Simulation summary

| formula | symmetry | case | method | result | experimental value |
|---|---|---|---|---|---|
| LiTiVO₄ (lithium titanium vanadium oxide) | Imma, no. 74 | - | r2SCAN+U | density 3.84 g/cm³; energy above competing phases -2 meV/atom | - |
| Sc₃IrO (scandium iridium oxide) | Cmcm, no. 63 | - | r2SCAN | density 7.07 g/cm³; energy above competing phases 40 meV/atom; cohesive energy 6.19 eV/atom; states at Fermi level 0.68 per eV per atom | - |
| AgHg₂GaS₄ (silver mercury gallium sulfide) | Pmn2₁, no. 31 | - | r2SCAN+rVV10 | density 6.28 g/cm³; energy above competing phases 23 meV/atom; cohesive energy 2.91 eV/atom | - |
| MnPd6Bi | P4/mmm | - | r2SCAN | density 11.68 g/cm³; energy above competing phases 2 meV/atom; cohesive energy 4.07 eV/atom; states at Fermi level 0.56 per eV per atom | - |
| Sr3Au11 | Immm | - | r2SCAN | density 12.93 g/cm³; energy above competing phases 10 meV/atom; cohesive energy 3.61 eV/atom; states at Fermi level 0.23 per eV per atom | - |
| Y-Pt-Ga compound YPtGa₃ | I4mm, no. 107 | - | r2SCAN | density 8.74 g/cm³; energy above competing phases 13 meV/atom; cohesive energy 4.49 eV/atom; states at Fermi level 0.38 per eV per atom | - |
| triclinic Mg₂B₂O₅ | - | - | r2SCAN | density 2.92 g/cm³; energy above competing phases -17 meV/atom; cohesive energy 6.18 eV/atom | density 2.92 g/cm³ (triclinic) |
| Ta-In compound Ta₃In | Pm3̄n, no. 223 | - | r2SCAN | density 14.69 g/cm³; energy above competing phases 82 meV/atom; cohesive energy 6.49 eV/atom; states at Fermi level 1.60 per eV per atom | - |
| La-Rh-Sn compound La₃RhSn₂ | Pnma, no. 62 | - | r2SCAN+rVV10 | density 7.13 g/cm³; energy above competing phases 1 meV/atom; cohesive energy 5.17 eV/atom; states at Fermi level 0.07 per eV per atom | - |
| Rb₂LiSbCl₆ | Fm3̄m, no. 225 | - | r2SCAN+rVV10 | density 3.12 g/cm³; energy above competing phases 17 meV/atom; cohesive energy 3.18 eV/atom | - |
| CuNiCoS4 | Imma | - | r2SCAN+rVV10 | density 4.88 g/cm³; energy above competing phases -17 meV/atom; cohesive energy 4.27 eV/atom; states at Fermi level 0.32 per eV per atom | - |
| TlAg₂₃S₈F₈ | P1, no. 1 | - | r2SCAN | density 7.09 g/cm³; energy above competing phases 10 meV/atom; cohesive energy 3.05 eV/atom | - |
| Mg-Pt-Au compound MgPt₄Au | Cmmm, no. 65 | - | r2SCAN | density 17.76 g/cm³; energy above competing phases 60 meV/atom; cohesive energy 5.01 eV/atom; states at Fermi level 0.71 per eV per atom | - |
| Pr-Zr-Ni-Bi compound Pr₇ZrNi₈Bi₈ | F4̄3m, no. 216 | - | HSE06 | density 9.41 g/cm³; energy above competing phases 19 meV/atom | - |
| LaNi₄Si (lanthanum nickel silicide) | Cmmm, no. 65 | - | r2SCAN | density 7.87 g/cm³; energy above competing phases -15 meV/atom; cohesive energy 5.04 eV/atom; states at Fermi level 0.64 per eV per atom | - |
| Sc₁₆SnGe₁₅O₅₆ | R3̄m, no. 166 | - | r2SCAN | density 5.23 g/cm³; energy above competing phases 12 meV/atom; cohesive energy 6.00 eV/atom | - |
| V-Mn-Ga compound V₅Mn₆Ga | Immm, no. 71 | no spin | r2SCAN | density 7.76 g/cm³; cohesive energy 3.89 eV/atom; states at Fermi level 1.053 per eV per atom | - |
| AlZr6N3 | P21/m | - | r2SCAN | density 6.33 g/cm³; energy above competing phases 94 meV/atom; cohesive energy 6.47 eV/atom; states at Fermi level 0.56 per eV per atom | - |
| La-Pd-Ga compound LaPdGa₆ | P4/mmm, no. 123 | - | r2SCAN+rVV10 | density 7.36 g/cm³; energy above competing phases -18 meV/atom; cohesive energy 3.95 eV/atom; states at Fermi level 0.29 per eV per atom | - |
| Zn₂ScSbO₆ | R3, no. 146 | - | r2SCAN+rVV10 | density 5.94 g/cm³; energy above competing phases 3 meV/atom; cohesive energy 4.99 eV/atom | - |
| Gd-Ru-Cd compound Gd₂RuCd | Fm3̄m, no. 225 | - | r2SCAN | density 9.53 g/cm³; energy above competing phases 92 meV/atom; cohesive energy 4.10 eV/atom; states at Fermi level 0.56 per eV per atom | - |
| Ag6Au3Cd2 | P-1 | - | r2SCAN | density 12.41 g/cm³; energy above competing phases 6 meV/atom; cohesive energy 2.80 eV/atom; states at Fermi level 0.26 per eV per atom | - |
| Ag₄Zn₇BeIn₄Te₁₆ | I4̄, no. 82 | - | HSEsol | density 5.91 g/cm³; energy above competing phases 15 meV/atom | - |
| Y₄AgSe₃ (yttrium silver selenide) | Cmmm, no. 65 | - | r2SCAN | density 5.91 g/cm³; energy above competing phases 31 meV/atom; cohesive energy 4.93 eV/atom; states at Fermi level 0.64 per eV per atom | - |
| BiScSe₃ (bismuth scandium selenide) | P2₁/m, no. 11 | - | r2SCAN+rVV10 | density 5.96 g/cm³; energy above competing phases 35 meV/atom; cohesive energy 4.13 eV/atom | - |
| InAlO3 | P63/mmc | - | r2SCAN+rVV10 | density 5.84 g/cm³; energy above competing phases 33 meV/atom; cohesive energy 5.58 eV/atom | - |
| Ba-Cu compound Ba₄Cu | R3̄m, no. 166 | - | optB86b-vdW | density 4.14 g/cm³; energy above competing phases 17 meV/atom; states at Fermi level 1.29 per eV per atom | - |
| MgCd₂Te₃ (magnesium cadmium telluride) | I4̄m2, no. 119 | - | r2SCAN+rVV10 | density 5.11 g/cm³; energy above competing phases 2 meV/atom; cohesive energy 2.68 eV/atom | - |
| KAgO (potassium silver oxide) | I4/mmm, no. 139 | - | r2SCAN+rVV10 | density 4.21 g/cm³; energy above competing phases -26 meV/atom; cohesive energy 3.20 eV/atom | KAgO (tetragonal, I-4): density 4.04 g/cm³ (X-ray density) |
| α-quartz GeO₂ | - | - | r2SCAN | density 4.25 g/cm³; energy above competing phases 58 meV/atom; cohesive energy 4.95 eV/atom | density 4.228 g/cm³ (hexagonal, α-quartz type), cohesive energy 4.9094 eV per atom (hexagonal, 0 K) |
| Sr2MnAs2 | Ibam | - | r2SCAN | density 4.62 g/cm³; energy above competing phases -47 meV/atom; cohesive energy 3.69 eV/atom | - |
| CaBe₂N₂ (calcium beryllium nitride) | I4/mcm, no. 140 | - | r2SCAN | density 2.73 g/cm³; energy above competing phases -94 meV/atom; cohesive energy 5.12 eV/atom | - |